First-principles data

Task: estimate the HSE06-D3(BJ)//r2SCAN+rVV10 with a ωB97M-V cluster correction result for the etch step (*O)SiF3 + F(g) → *O• + SiF4(g) (F• breaking the last Si-O back bond, from the Si side; once the site has reacted with 1 HF) on F-covered α-quartz SiO2(0001) at 9.7 F nm⁻² (surface area of 1.44 nm² per cell) (remark: r2SCAN+rVV10 missed its lab check on barriers; semilocal DFT tends to lower or remove radicals' barriers).
Answer: reaction barrier with respect to the adsorbed reactant 0.51 eV, E_TS − E_separated reactants 0.49 eV, reverse activation barrier relative to the adsorbed products 1.39 eV and E_a,overall (largest rise from any state to a later one, incl. desorption) 0.51 eV

Q: What does RPBE//r2SCAN+rVV10 give for the reaction SnH4(g) → SnH3* + H* (dissociative adsorption) at the two atoms of one dimer (bare Ge and bare Ge) on otherwise Cl-terminated Ge(001)-(2×1) (A = 2.56 nm² per surface cell) (remark: r2SCAN+rVV10 missed its lab check on barriers)?
A: The activation energy with respect to the adsorbed reactant is 0.30 eV, the E_TS − E(separated reactants) is 0.01 eV and the backward reaction barrier is 1.18 eV.